Relaxed structures from a DFT study of the reaction Rh(MeCp)(chd)* + O* → Rh(MeCp)* + cyclo[CH(O)CHCH2CH2CHCH]* on Rh(211) precovered with 7.9 O per nm²

They can include metastable forms and reference structures, such as a clean host or a free molecule. Learned potentials proposed many of the starting structures, and made any amorphous part.

A slab (O14Rh120), relaxed in rev-vdW-DF2 with the first 60 atoms held:
134
Lattice="13.4753 0 0 -2.6951 13.2031 0 0 0 27.5" pbc="T T F"
Rh 6.738 0 6
Rh -0.27 1.32 6
Rh 6.199 2.641 6
Rh -0.808 3.961 6
Rh 5.66 5.281 6
Rh -1.347 6.601 6
Rh 5.121 7.922 6
Rh -1.887 9.242 6
Rh 4.582 10.562 6
Rh -2.426 11.883 6
Rh 2.156 0.44 6.778
Rh 8.624 1.76 6.778
Rh 1.617 3.081 6.778
Rh 8.085 4.401 6.778
Rh 1.078 5.721 6.778
Rh 7.546 7.042 6.778
Rh 0.539 8.362 6.778
Rh 7.007 9.682 6.778
Rh 0 11.002 6.778
Rh 6.468 12.323 6.778
Rh 11.05 0.88 7.556
Rh 4.043 2.2 7.556
Rh 10.511 3.521 7.556
Rh 3.504 4.841 7.556
Rh 9.972 6.161 7.556
Rh 2.965 7.482 7.556
Rh 9.433 8.802 7.556
Rh 2.426 10.122 7.556
Rh 8.894 11.443 7.556
Rh 1.887 12.763 7.556
Rh 0 0 8.334
Rh 6.468 1.32 8.334
Rh -0.539 2.641 8.334
Rh 5.929 3.961 8.334
Rh -1.078 5.281 8.334
Rh 5.39 6.601 8.334
Rh -1.617 7.922 8.334
Rh 4.851 9.242 8.334
Rh -2.156 10.562 8.334
Rh 4.312 11.883 8.334
Rh 8.894 0.44 9.112
Rh 1.887 1.76 9.112
Rh 8.355 3.081 9.112
Rh 1.347 4.401 9.112
Rh 7.816 5.721 9.112
Rh 0.808 7.042 9.112
Rh 7.277 8.362 9.112
Rh 0.27 9.682 9.112
Rh 6.738 11.002 9.112
Rh -0.269 12.323 9.112
Rh 4.312 0.88 9.89
Rh 10.78 2.2 9.89
Rh 3.773 3.521 9.89
Rh 10.241 4.841 9.89
Rh 3.234 6.161 9.89
Rh 9.702 7.482 9.89
Rh 2.695 8.802 9.89
Rh 9.163 10.122 9.89
Rh 2.156 11.443 9.89
Rh 8.624 12.763 9.89
Rh 13.19 1.308 10.648
Rh 6.191 2.64 10.637
Rh 12.657 3.961 10.646
Rh 5.122 7.922 10.634
Rh 4.58 10.554 10.635
Rh 4.045 13.201 10.621
Rh 5.654 5.263 10.668
Rh 12.112 6.594 10.654
Rh 11.571 9.227 10.693
Rh 11.042 11.871 10.669
Rh 2.137 0.437 11.431
Rh 8.632 1.775 11.421
Rh 1.599 3.073 11.409
Rh 8.059 4.391 11.42
Rh 1.071 5.725 11.41
Rh 7.532 7.028 11.425
Rh 0.499 8.355 11.434
Rh 7.004 9.677 11.397
Rh -0.015 11 11.444
Rh 6.457 12.337 11.398
Rh 11.053 0.877 12.214
Rh 4.036 2.179 12.177
Rh 10.521 3.513 12.177
Rh 3.49 4.845 12.166
Rh 9.946 6.154 12.18
Rh 2.977 7.481 12.159
Rh 9.412 8.827 12.18
Rh 2.423 10.154 12.162
Rh 8.884 11.453 12.218
Rh 1.885 12.779 12.185
Rh 6.519 1.281 12.903
Rh 12.896 2.632 12.945
Rh 12.367 5.235 12.984
Rh 5.384 6.595 12.978
Rh 4.81 9.246 13.009
Rh 4.333 11.889 12.993
Rh 10.729 13.191 13.043
Rh 5.914 3.882 13.082
Rh 11.813 7.841 13.087
Rh 11.259 10.521 13.065
Rh 6.649 11.025 13.649
Rh 7.738 5.717 13.731
Rh 7.148 8.355 13.729
Rh 8.91 0.373 13.761
Rh 1.85 1.805 13.826
Rh 8.39 3.14 13.824
Rh 1.349 4.402 13.765
Rh 0.865 7.047 13.875
Rh 0.297 9.641 13.867
Rh -0.253 12.35 13.991
Rh 3.343 6.188 14.43
Rh 2.712 8.816 14.401
Rh 2.314 11.458 14.466
Rh 4.654 1.043 14.647
Rh 3.687 3.599 14.569
Rh 10.276 5.099 14.635
O -0.047 5.476 14.647
Rh 9.535 7.615 14.617
Rh 8.953 10.118 14.586
Rh 8.645 12.746 14.594
O 0.975 0.288 14.69
O -1.144 10.687 14.693
Rh 10.957 2.356 14.774
O 5.447 2.871 14.828
O 11.287 6.965 14.861
O 9.047 1.758 15.108
O 8.383 4.592 15.204
O 1.91 3.211 15.282
O 0.975 8.423 15.324
O 1.178 12.669 15.436
O 8.054 8.521 15.481
O 11.299 3.922 15.729
O 11.749 0.977 15.766
O 9.113 11.429 15.895
